| Formula | Space group | lab value | Functional | Remark | Formation energy [eV/atom] |
|---|---|---|---|---|---|
| MgCdZnO3 | No. 156 | - | PBEsol | - | -1.66 |
| TiRh2CuAl8 | No. 65 | - | PBE | - | -0.36 |
| ordered W0.125Mo0.875N | No. 187 | - | PBEsol | - | -0.58 |
| Hf2TiNb3N6 | P3m1 | - | PBE | doubtful: it includes the strain energy of another functional's geometry | -1.44 |
| In2BAlN4 | Cm | - | PET-MAD-S 1.6 (machine-learned potential) | - | -0.33 |
| Nb5TiN6 | No. 164 | - | LDA | doubtful: it includes the strain energy of another functional's geometry | -1.49 |
| Cs2LiAsBr6 | No. 123 | - | PBEsol | - | -1.33 |
| Mg2YNbO6 | No. 9 | - | PBEsol | doubtful: it includes the strain energy of another functional's geometry | -2.90 |
| h-ScN | - | ScN (cubic, Fm-3m): formation enthalpy -313.8 kJ/mol (298 K) | revPBE | - | -1.91 |
| KAuH2O2 | Pm | - | PBEsol | - | -0.78 |
| VNb2TaO8 | No. 10 | - | BLYP | doubtful: it includes the strain energy of another functional's geometry | -2.74 |
| Eu5Sn2As6 | Pbam | - | PBE+U | - | -0.90 |
| MgHg5Se3Te3 | No. 156 | - | PBEsol | - | -0.30 |
| Ba2Mn6O13 | C2/m | - | PBE+U | - | -2.18 |
| In3P2As | No. 156 | - | MACE-MPA-0 (machine-learned potential) | - | -0.23 |
| YSc3GaN5 | Cm | - | LDA | doubtful: it includes the strain energy of another functional's geometry | -2.07 |